DFT results

C trapped at a vacancy of Ti in Ti2AlN (space group P63/mmc) (C next to 3 Al and 3 Ti) was studied in r2SCAN+rVV10 on rescaled r2SCAN geometries (remark: not checked against measurements; the lowest interstitial has a host atom off its site, which may take a high barrier to reach; in the undisturbed crystal it would dissolve less, bind to vacancies more strongly and perhaps move faster; a site further from the vacancy may bind it more), where its binding energy Eb between the vacancy and the C interstitial (zero-point vibrations omitted, positive if binding is favourable) equals -0.64 eV and its vacancy trap binding energy for the carbon interstitial (attraction positive, r2SCAN ZPVE included) equals -0.62 eV.